DFT results

Compound; Case; Theory; Remark; Thermodynamic threshold (T = 0 K) [eV]
electron-induced fragmentation of gas-phase RuH into H⁺, a neutral ruthenium atom and 2 outgoing electrons; -; PBE0-D3(BJ)//ωB97X-D3(BJ); "not checked against measurements; an atom's spin-orbit lowering may be too small"; 16.20
the gas-phase dissociative ionization e⁻ + GaF3(NCMe) → GaF3⁺ + MeCN + 2 e⁻; NCMe: acetonitrile; PBE0-D3(BJ)//ωB97X-D3(BJ); not checked against measurements; 14.82
WCl₂ + H⁺ + 2e⁻ channel in the electron ionization of gas-phase WHCl₂; -; PBE0-D3(BJ)//ωB97X-D3(BJ); "not checked against measurements; a ground state's spin is unsure"; 16.52
gas-phase dissociative ionization e⁻ + VCl3(SMe) → VCl2(SMe)⁺ (rearranged) + Cl + 2 e⁻; -; B2GP-PLYP-D3(BJ)//ωB97X-D3(BJ); not checked against measurements; 11.84
the gas-phase dissociative electron attachment e⁻ + Zn(Me-amd)2 → Zn(Me-amd)⁻ (rearranged) + Me-amd; Me-amd: N,N'-dimethylacetamidinato; r²SCAN-D4//ωB97X-D3(BJ); not checked against measurements; 2.21
gas-phase dissociative electron attachment e⁻ + SiF3(OEt) → SiF3⁻ + OEt; -; CCSD(T)//ωB97X-D3(BJ); "not checked against measurements; a structure keeps a stray imaginary mode"; 3.11
reaction Mo(OH)₄(g) + e⁻ → Mo(OH)₃⁺(g) + OH⁻(g) + e⁻; -; PBE0-D3(BJ)//ωB97X-D3(BJ); "not checked against measurements; a ground state's spin is unsure"; 9.44
gas-phase dissociative electron attachment e⁻ + styrene → C8H7⁻ (SMILES [CH]=Cc1ccccc1) + H; -; r²SCAN-D4//ωB97X-D3(BJ); not checked against measurements; 3.44
Hf(OH) + Cl⁺ + 2e⁻ channel in the electron ionization of gas-phase HfCl(OH); -; PBE0-D3(BJ)//ωB97X-D3(BJ); "not checked against measurements; the spin-orbit correction may lower a closed shell slightly too much"; 18.06
H₂NO + H⁺ + 2e⁻ channel in the electron ionization of gas-phase NH₂OH; parent molecule: hydroxylamine; r²SCAN-D4//ωB97X-D3(BJ); -; 16.55
As⁺ + O⁻ ion-pair channel in gas-phase electron–AsO collisions; -; B2GP-PLYP-D3(BJ)//ωB97X-D3(BJ); "not checked against measurements; an atom's spin-orbit lowering may be too small"; 13.22
ionizing electron–CF₃CF₂CHF₂ collision in the gas phase that yields the C₂F₅ cation, a neutral CHF₂ fragment and 2 free electrons; parent molecule: 1,1,1,2,2,3,3-heptafluoropropane; B2GP-PLYP-D3(BJ)//ωB97X-D3(BJ); this method's mean absolute error is over its lab check's limit; 13.06
reaction Ni(NH₂)₂(g) + e⁻ → Ni(NH₂)⁻(g) + NH₂(g); -; ωB97M-V//ωB97X-D3(BJ); "not checked against measurements; a ground state's spin is unsure"; 2.60
ZrF₃ + F⁺ + 2e⁻ channel in the electron ionization of gas-phase ZrF₄; -; ωB97M-V//ωB97X-D3(BJ); not checked against measurements; 24.14
gas-phase dissociative ionization e⁻ + InH2(iPr) → InH2 + iPr⁺ + 2 e⁻; -; ωB97M-V//ωB97X-D3(BJ); not checked against measurements; 9.54
gas-phase negative-ion formation process TiH + e⁻ → H + Ti⁻; -; PBE0-D3(BJ)//ωB97X-D3(BJ); not checked against measurements; 2.17